Simulation summary

| Compound | Space group | Case | Theory | Result |
|---|---|---|---|---|
| AlSb (aluminum antimonide) | - | (001) biaxial strain, ε = +0.8% | PBEsol+D3(BJ)-ATM | strain energy 0.909 meV per atom; average in-plane stress (tensile positive) 0.637 GPa |
| Hf3ZrCN3 | Pmm2 | -1% biaxial strain in the (001) plane | PET-MAD-S 1.6 (machine-learned potential) | strain energy 3.547 meV per atom; average in-plane stress (tensile positive) -4.783 GPa |
| ordered Ge0.5Si0.5O2 | Cmmm | -1.2% axial strain in the [001] direction | rigid-ion Morse (force field) | strain energy 1.758 meV per atom; uniaxial stress (+ tensile, − compressive) -5.308 GPa |
| Zn3InAlO6 | R3m | -1% axial strain in the [0001] direction | PBEsol | strain energy 0.728 meV per atom; uniaxial stress (+ tensile, − compressive) -1.990 GPa |
| HfZrTiSiO8 | I-4m2 | +2% biaxial strain in the (110) plane | MACE-MPA-0 (machine-learned potential) | strain energy 8.073 meV per atom; average in-plane stress (tensile positive) 5.408 GPa |
| monoclinic LiYO2 | P21/c | (001) biaxial strain, ε = -2.4% | PET-OMat-S (machine-learned potential) | strain energy 7.424 meV per atom; average in-plane stress (tensile positive) -3.658 GPa |
| RuFeS4 | P2/m | +0.5% biaxial strain in the (010) plane | SevenNet-l3i5 (machine-learned potential) | strain energy 0.549 meV per atom; average in-plane stress (tensile positive) 1.203 GPa |
| Mn2FeNi | P2/m | (001) biaxial strain, ε = -1.6% | MEAM (force field) | strain energy 5.490 meV per atom; average in-plane stress (tensile positive) -4.771 GPa |
| rock-salt tin monoselenide | Fm-3m | +1.5% axial strain in the [001] direction | PBEsol | strain energy 2.309 meV per atom; uniaxial stress (+ tensile, − compressive) 2.001 GPa |
| YLuV2O8 | I-4m2 | (001) biaxial strain, ε = +3% | PBE | strain energy 14.84 meV per atom; average in-plane stress (tensile positive) 5.774 GPa |
| CaMgH4 | P21/m | (010)-plane biaxial strain: -2.25%, cell clamped out of plane | PBE | strain energy 3.611 meV per atom; average in-plane stress (tensile positive) -2.250 GPa |
| Zn8S7Se | Pm | +3% uniaxial strain along [010], other dimensions held | Stillinger-Weber (force field) | strain energy 6.328 meV per atom; uniaxial stress (+ tensile, − compressive) 3.436 GPa |
| Cd5Hg2SeTe6 | Imm2 | +1% biaxial strain in the (001) plane | PET-OMAD-S+D3(BJ) (machine-learned potential) | strain energy 0.623 meV per atom; average in-plane stress (tensile positive) 0.305 GPa |
| WMo3S4Se4 | P3m1 | +3.6% shear strain between [11-20] and [1-100] | PET-OMAD-S+D3(BJ) (machine-learned potential) | strain energy 5.688 meV per atom; τ 2.954 GPa |
| Sn6S5Se | Amm2 | (001) biaxial strain, ε = -3% | LDA | strain energy 19.32 meV per atom; average in-plane stress (tensile positive) -4.440 GPa |
| MoAg | Cmmm | +2% biaxial strain in the (100) plane | MACE-MPA-0 (machine-learned potential) | strain energy 1.882 meV per atom; average in-plane stress (tensile positive) 0.848 GPa |